Crystal, Space group, System, Functional, Remark, Substitutional energy [eV]
rhombohedral La2PbTiO6, R3, "Cu replacing Pb, 1 of 4 replaced", HSE06 hybrid DFT, doubtful: it includes the strain energy of another functional's geometry, 0.79
monoclinic Sr2Ca2Au, C2/m, "Y replacing Sr, 1 of 12 replaced", HSE06 hybrid DFT, "doubtful: the cells may differ in a second way, such as a distortion that only some of them made, so their differences needn't come from the stated change", 0.38
chalcopyrite zinc germanium diphosphide, -, "Re replacing Ge, 1 of 8 replaced", MACE-MPA-0 (machine-learned potential), -, 0.97
monoclinic TiPtS2Se2, Pm, "Sb replacing Se (next to 1 Pt and 2 Ti), 1 of 8 replaced", PET-MAD-S 1.6 (machine-learned potential), doubtful: it includes the strain energy of another functional's geometry, 1.19
MgRhZn, I4mm, "Cd substituting for Mg, 1 in 9", DFT-LDA, doubtful: it includes the strain energy of another functional's geometry, 0.46
In6AlP5Sb2, P1, "Ge substituting for Sb (site 1 of 2), 1 in 4", DFT (PBEsol), doubtful, 0.42
rhombohedral Zr3NbC2N2, R-3m, "W replacing Nb, 1 of 4 replaced", DFT (PBEsol), -, 1.27
monoclinic Sc2GaAlN4, Pm, "B replacing Ga, 1 of 4 replaced", HSE06 hybrid DFT, -, 1.01
L12 Ni3Ge, -, "Sn replacing Ge, 1 of 8 replaced", WC, doubtful: it includes the strain energy of another functional's geometry, 0.68
tetragonal MgV2Ga4, I4/mmm, "Mo replacing vanadium, 1 of 8 replaced", r2SCAN meta-GGA, "doubtful: the cells may be in different spin or electronic states, so their differences needn't come from the stated change", -1.14
monoclinic Sn5Ge2Si5, Pm, "Bi replacing Sn (next to 1 Ge and 3 Sn), 1 of 10 replaced", r2SCAN meta-GGA, -, 0.75
1T-HfS2, P-3m1, "Li substituting for Hf, 1 in 9", r2SCAN+rVV10, -, 6.21